Simulation summary

BiSbSe4 (space group P-1) | r2SCAN+D3(BJ) | formation energy referenced to the C2/m phases of SbSe2 and BiSe2 0.689 meV/atom